Calculated properties

Compound & Space group & Case & Method & True stress in shear at 1.4% strain [GPa] & True stress in shear at 3.5% strain [GPa] & True stress in shear at 7% strain [GPa] & True stress in shear at 10.5% strain [GPa] & True stress in shear at 14% strain [GPa] & True stress in shear at 17.5% strain [GPa] \\
\hline
cubic CuI (copper iodide) & F$\bar{4}$3m & under (111)[1$\bar{1}$0] shear, all other stress components relaxed & RPBE & 0.14 & 0.36 & 0.71 & 1.04 & 1.35 & 1.63 \\
BAs & F-43m & in shear on (111) along [1-10], other stresses relaxed & r2SCAN & 1.72 & 4.27 & 8.41 & 12.3 & 15.6 & 18.1 \\